Cd2MnO4 in Fmmm; DFT (PBEsol); formation energy: -1.24 eV per atom
Ga3ScCu4O8 in P-3m1, trigonal; DFT-LDA; calculated smallest direct gap: 1.647 eV
Sn3ZrS8, 2D sheet; PBE0@PBE; calculated smallest direct gap: 2.817 eV
InNaCl4 in P3m1, trigonal; r2SCAN+D4; formation energy: -1.30 eV per atom
SiO2 in P6422, hexagonal, (0001) plane strained biaxially by +3%; PET-OMat-S (machine-learned potential); energy relative to the unstrained cell: 11.40 meV/atom; mean in-plane stress, positive in tension: 4.250 GPa
In2CuCo in P4/mmm, tetragonal; LAK (remark: not the ground state); magnetic moment: 0.26 μB per atom
Na3Cl2Br in P-6m2; PW91; formation energy: -1.98 eV per atom
AgRu4Mn3O12 in Im-3, cubic; PBE+U; volume: 10.9 Å³ per atom
ordered GaSe0.625S0.375 in P3m1, trigonal; PBE+D3(BJ); electron effective mass: 0.17 electron masses
W4Se5Te3 in Pm; r2SCAN+D3(BJ)-ATM; volume: 22.8 Å³ per atom
NaKSe in P4/nmm, tetragonal, lattice fixed to that of NaAgSe; DFT (PBEsol); elastic constant C13: 62.40 GPa; elastic constant C33: 79.05 GPa; elastic constant C44: 1.93 GPa; Poisson's ratio (Hill average): 0.465; longitudinal speed of sound in a polycrystal: 4.645 km/s; transverse speed of sound in a polycrystal: 1.194 km/s
Ni9Fe2Mn in P-3m1, trigonal, (0001) plane strained biaxially by +3%; PET-OMat-S (machine-learned potential); volume: 11.6 Å³ per atom
TiSiO4 in Cmmm, orthorhombic, (001) plane strained biaxially by -1.5%; PET-MAD-S 1.6 (machine-learned potential); volume: 8.9 Å³ per atom
AlIn5N6 in P-4m2, tetragonal; HSE06 hybrid DFT; calculated band gap: 0.98 eV
VNbO4 in Cmmm, +3% biaxial strain in the (010) plane; DFT (PBEsol); longest distance from V to its first shell of neighbours: 2.026 Å; strain normal to the (010) plane: -1.383 %
Al4Ni2CoRu in R-3m, rhombohedral, (0001) biaxial strain, ε∥ = +1.6%, ε⊥ = 0; DFT (PBE); calculated band gap: 0.00 eV